Simulation summary

monoclinic Ga<sub>2</sub>Te<sub>5</sub> in C2/m, monoclinic by r2SCAN+rVV10 => number of electrons in occupied 4s states per Ga atom 1.2, gallium 4s band centre (filled states only, valence band top at zero) -6.94 eV, number of electrons in occupied 4p states per Ga atom 1.8, number of electrons in occupied 5s states per Te atom 1.8, tellurium 5s band centre (filled states only, valence band top at zero) -10.95 eV, number of electrons in occupied 5p states per Te atom 4.1
Sr2RuO4 in I41/acd by DFT-r2SCAN => number of electrons in occupied 4d states per Ru atom 5.9, DOS-weighted average of E − E<sub>F</sub> over occupied Ru 4d states -3.96 eV, number of electrons in occupied 2p states per O atom 5.1, DOS-weighted average of E − E<sub>F</sub> over occupied O 2p states -3.84 eV
monoclinic ZrSn<sub>2</sub>F<sub>8</sub> in C2/m, monoclinic by r2SCAN+rVV10 => number of electrons in occupied 2p states per F atom 5.6, fluorine 2p band centre (filled states only, valence band top at zero) -4.30 eV
Sc4SiS3 in I4/mmm by DFT-r2SCAN => number of electrons in occupied 3d states per Sc atom 1.9, DOS-weighted average of E − E<sub>F</sub> over occupied Sc 3d states -3.39 eV, number of electrons in occupied 3p states per Si atom 3.4, DOS-weighted average of E − E<sub>F</sub> over occupied Si 3p states -2.34 eV, number of electrons in occupied 3p states per S atom 4.8, DOS-weighted average of E − E<sub>F</sub> over occupied S 3p states -5.29 eV
cubic Cs<sub>2</sub>AgVBr<sub>6</sub> in Fm-3m, cubic by r2SCAN+U+rVV10 => number of electrons in occupied 4p states per Br atom 5.6, bromine 4p band centre (filled states only, valence band top at zero) -1.69 eV
trigonal MgGeP in P-3m1, trigonal by DFT-r2SCAN => number of electrons in occupied 4s states per Ge atom 1.4, DOS-weighted average of E − E<sub>F</sub> over occupied Ge 4s states -9.26 eV, number of electrons in occupied 4p states per Ge atom 2.5, number of electrons in occupied 3p states per P atom 4.6, DOS-weighted average of E − E<sub>F</sub> over occupied P 3p states -2.71 eV
tetragonal Nd<sub>7</sub>Co<sub>6</sub>Al<sub>7</sub> in P4/mbm, tetragonal by DFT-r2SCAN => number of electrons in occupied 5d states per Nd atom 2.4, DOS-weighted average of E − E<sub>F</sub> over occupied Nd 5d states -2.06 eV, number of electrons in occupied 3d states per Co atom 7.9, DOS-weighted average of E − E<sub>F</sub> over occupied Co 3d states -1.68 eV, number of electrons in occupied 3p states per Al atom 2.2, DOS-weighted average of E − E<sub>F</sub> over occupied Al 3p states -2.29 eV
cubic TcBe<sub>22</sub> in Fd-3m, cubic by DFT-r2SCAN => number of electrons in occupied 4d states per Tc atom 6.2, DOS-weighted average of E − E<sub>F</sub> over occupied Tc 4d states -2.82 eV
monoclinic CaGe(BO<sub>3</sub>)<sub>2</sub> in C2/c, monoclinic by DFT-r2SCAN => number of electrons in occupied 4s states per Ge atom 0.6, germanium 4s band centre (filled states only, valence band top at zero) -8.65 eV, number of electrons in occupied 4p states per Ge atom 1.0, germanium 4p band centre (filled states only, valence band top at zero) -5.61 eV, number of electrons in occupied 2p states per B atom 1.0, boron 2p band centre (filled states only, valence band top at zero) -4.48 eV
B2 ZrCo by DFT-r2SCAN => number of electrons in occupied 4d states per Zr atom 3.2, DOS-weighted average of E − E<sub>F</sub> over occupied Zr 4d states -2.40 eV, number of electrons in occupied 3d states per Co atom 7.7, DOS-weighted average of E − E<sub>F</sub> over occupied Co 3d states -2.45 eV
Ba2RhPt in R3m by r2SCAN+rVV10 => number of electrons in occupied 5p states per Ba atom 6.0, DOS-weighted average of E − E<sub>F</sub> over occupied Ba 5p states -13.79 eV, number of electrons in occupied 4d states per Rh atom 8.7, DOS-weighted average of E − E<sub>F</sub> over occupied Rh 4d states -1.86 eV, number of electrons in occupied 5d states per Pt atom 9.2, DOS-weighted average of E − E<sub>F</sub> over occupied Pt 5d states -3.12 eV
Ba2Au3InBi4 in P-4m2 by r2SCAN+rVV10 => number of electrons in occupied 5p states per In atom 2.0, number of electrons in occupied 6s states per Bi atom 1.8, DOS-weighted average of E − E<sub>F</sub> over occupied Bi 6s states -11.23 eV, number of electrons in occupied 6p states per Bi atom 3.8, DOS-weighted average of E − E<sub>F</sub> over occupied Bi 6p states -3.10 eV
cubic CaCu<sub>3</sub>O<sub>4</sub> in Pm-3n, cubic by DFT-r2SCAN => number of electrons in occupied 3d states per Cu atom 9.3, copper 3d band centre (filled states only, valence band top at zero) -3.18 eV, number of electrons in occupied 2p states per O atom 5.2, oxygen 2p band centre (filled states only, valence band top at zero) -3.98 eV
hexagonal Ti<sub>5</sub>GaSb<sub>3</sub> in P6<sub>3</sub>/mcm, hexagonal by DFT-r2SCAN => number of electrons in occupied 5s states per Sb atom 1.5, DOS-weighted average of E − E<sub>F</sub> over occupied Sb 5s states -10.59 eV, number of electrons in occupied 5p states per Sb atom 3.6, DOS-weighted average of E − E<sub>F</sub> over occupied Sb 5p states -4.09 eV
tetragonal Ni<sub>4</sub>Pt<sub>4</sub>Cu in I4/mmm, tetragonal by DFT-r2SCAN => number of electrons in occupied 3d states per Ni atom 8.7, DOS-weighted average of E − E<sub>F</sub> over occupied Ni 3d states -2.19 eV, number of electrons in occupied 5d states per Pt atom 9.0, DOS-weighted average of E − E<sub>F</sub> over occupied Pt 5d states -3.67 eV, number of electrons in occupied 3d states per Cu atom 9.7, DOS-weighted average of E − E<sub>F</sub> over occupied Cu 3d states -2.79 eV
LaRhTiO6 in C2 by DFT-r2SCAN => number of electrons in occupied 5d states per La atom 1.0, lanthanum 5d band centre (filled states only, valence band top at zero) -3.45 eV, number of electrons in occupied 4f states per La atom 0.2, lanthanum 4f band centre (filled states only, valence band top at zero) -2.45 eV, number of electrons in occupied 4d states per Rh atom 6.7, rhodium 4d band centre (filled states only, valence band top at zero) -4.10 eV